Simulation summary

Crystal & Symmetry & Case & Theory & Result \\
\hline
MoNiW₂ & Fm3̄m, cubic & - & HSE12s & theoretical band gap 0.00 eV \\
Mn₂MoNiO₆ & R3, rhombohedral & under 6 GPa pressure & SevenNet-l3i5 (machine-learned potential) & volume 11.0 Å³/atom \\